According to CCSD(T)//ωB97X-D3(BJ), the gas-phase dissociation SiEt2Cl2 → SiEtCl2 + C2H5 (remark: not checked against measurements) has a bond dissociation energy at 0 K of 3.85 eV. At the B2GP-PLYP-D3(BJ)//ωB97X-D3(BJ) level, the splitting of a free SnH3(NCO) molecule into neutral SnH2(NCO) and H fragments (remark: not checked against measurements) shows a bond dissociation energy at 0 K of 3.08 eV. According to B2GP-PLYP-D3(BJ)//ωB97X-D3(BJ), the gas-phase dissociation WF6(NMe3) → WF6 + NMe3 (remark: not checked against measurements) has a bond dissociation energy at 0 K of 0.52 eV. At the r²SCAN-D4//ωB97X-D3(BJ) level, the gas-phase dissociation (CH2SiH2)2 → C2H7Si2 (SMILES [CH]1[SiH2]C[SiH2]1) + H (parent molecule: 1,3-disilacyclobutane) (remark: not checked against measurements) shows a bond dissociation energy at 0 K of 3.99 eV.